With LDA, we obtain for the (112̄0) surface plane of trigonal In₂Ga₂AsSb₃ [P3m1, no. 156] (11.0 Å slab) (remark: doubtful: it includes the strain energy of another functional's geometry) an E_surf of 0.4 J/m2.
With r2SCAN+SOC, we obtain for the (1 1 0) surface plane of cubic RuSn [Pm3̄m, no. 221] (13.6 Å slab) an E_surf of 1.0 J/m2.
With r2SCAN, we obtain for the (100) surface of MnPd2Ga [I4/mmm] (5.9 Å film) a magnetic moment of 1.2 μB/atom.
Calculations on the (0001) surface of CdO [P63/mmc] (9.5 Å film) with TASK yield a conduction band minimum below the vacuum level of 3.4 eV.
Calculations on neutral Pt_Pd in hexagonal CaPt₃PdB [P6/mmm, no. 191] (relative to the pure elements, supercell of 36 atoms) with MS0 (remark: doubtful: it includes the strain energy of another functional's geometry) yield a formation energy E_f of 0.0 eV.
With GW (G₀W₀@r2SCAN), we obtain for S_O (site 3 of 3) in brownmillerite Ca₂Al₂O₅ (1 out of 20) a calculated widest band gap in the vicinity of the Fermi level of 5.758 eV and a calculated energy of the lowest unoccupied state relative to the highest occupied state of 5.758 eV.
With optPBE-vdW, we obtain for Bi_Sn in triclinic FrSnTe₃ [P1̄, no. 2] (1 out of 6) (remark: doubtful: it includes the strain energy of another functional's geometry) a ΔE_sub of 0.6 eV.
Calculations on Rb4SSe [P4/mmm] with HISS yield a calculated electronic band gap of 3.1 eV.
Calculations on a two-dimensional (2D) nanosheet of monoclinic MgSn₃O₄ [C2/m, no. 12] (2L) with r2SCAN+D3(BJ) yield an effective mass of electrons of 0.84 m_e.
Calculations on triclinic MnSnF₆ [P1̄, no. 2] with LDA+U yield a maximum site-projected spin moment of 4.664 Bohr magnetons.
With r2SCAN, we obtain for neutral V_Ni in tetragonal MnRh₄NiGa₂ [P4/mmm, no. 123] (relative to the pure elements, supercell of 32 atoms) a formation energy E_f of 1.5 eV.
Calculations on Nb substituting for Mg in Mg2PN3 [Cmc21] (1 in 12) with HISS yield a calculated energy of the lowest unoccupied state relative to the highest occupied state of 2.142 eV, a net μ_spin per cell of 3 Bohr magnetons and a maximum site-projected spin moment of 1.508 Bohr magnetons.